Simulation summary

r2SCAN+rVV10 gives a free-standing Hf0.5Zr0.5O2 slab (parent phase: polar orthorhombic Pca21, orientation: (100), cation layers: 6) (polar axis c, Hf and Zr in alternate planes, 1×2 cell, bare, doped with 1 La for Hf and 1 F for O per 51 Å² cell, dopants in the second cation layer at the face with the lower vacuum level before doping) (remark: this method missed its lab check) an E_seg(La) relative to mid-slab sites (negative if the segregated site is preferred) of -0.459 eV per La.